Task: estimate the r²SCAN+U result for monoclinic NpLiClF4 (C2/m).
Answer: other spins edge below the valence band top 0.47 eV and other spins edge above the conduction band bottom 0.83 eV

Q: What does DFT-r2SCAN give for Y4ScIn2 (R-3m)?
A: The quadrupole coupling size (In) is 10.0 MHz and the highest NQR line (In) is 1.67 MHz.

Task: estimate the DFT-HSE06 result for orthorhombic Ti2CaO4 (Pmmn).
Answer: sizes of the largest moments within atomic spheres (Ti) 0.65 μB

Task: estimate the DFT-HSE06 result for triclinic RhNiBO5 (P-1).
Answer: calculated gap of one spin 1.47 eV